Calculated properties

| Formula | System | Method | Remark | N-H bond distance [Å] | N-Si bond distance [Å] | r(N_surf–Ta_ads) [Å] | H···N distance of the donated hydrogen bond [Å] |
|---|---|---|---|---|---|---|---|
| β-Si3N4(0001) with 6.0 NH2 and 6.0 NH per nm² | surface N atom (bonded to H and Si, and to Ta of the adsorbate; donating an H bond to N; 0.1 Å above the adsorbate-free surface's top heavy atom) beside the adsorbed product of the step N-H* + Ta(NMe2)5 → N-Ta(NMe2)4* + HNMe2, coverage 0.67 per nm² | r2SCAN+rVV10 | the product may have lower forms | 1.03 | 1.75 | 1.99 | 2.07 |